First-principles data

At the ωB97M-V//ωB97X-D3(BJ) level, the gas-phase dissociative ionization e⁻ + AlMe2(CF3) → AlMe2⁺ + CF3 + 2 e⁻ (remark: not checked against measurements) shows a thermochemical onset at 0 K of 9.70 eV.
According to r2SCAN-D4//ωB97X-D3(BJ), the electron-attachment-induced cleavage of vapor-phase CrBr3 into neutral CrBr2 and the atomic bromine anion (remark: not checked against measurements) has a thermochemical onset at 0 K of -0.65 eV.